Calculated properties

At the HSE06-D3(BJ)//r2SCAN+rVV10 with a ωB97M-V cluster correction level, the etch step (*O)SiF3 + HCl(g) → *OH + SiClF3(g) (HCl breaking the last Si-O back bond; once the site has reacted with 3 HF) on dehydroxylated α-quartz SiO2(0001) with siloxane bridges (simulation cell of 1.44 nm²) (remark: not checked against measurements) shows an adsorption energy E_ads before reaction (negative = exothermic) of -0.24 eV, an E_rxn (non-interacting products minus non-interacting reactants) of 0.40 eV, a ΔE (separated reactants → adsorbed products) of 0.04 eV and a desorption energy of the gas-phase product of 0.36 eV.
According to HSE06-D3(BJ)//r2SCAN+rVV10, the etch step *ZnF + HF(g) → *ZnF-F + H (on 1 O), where F is shared with Zn (HF splitting its H-F bond; once the site has reacted with 1 HF) on ZnO(10-10) (wurtzite, P6_3mc, clean surface) (simulation cell of 1.34 nm²) (remark: not checked against measurements) has an adsorption energy E_ads before reaction (negative = exothermic) of -1.06 eV, an E_rxn (product minus isolated reactants) of -0.99 eV and an E_product,min − E_reactants for the same dissociation, product bonding not necessarily as written of -1.11 eV.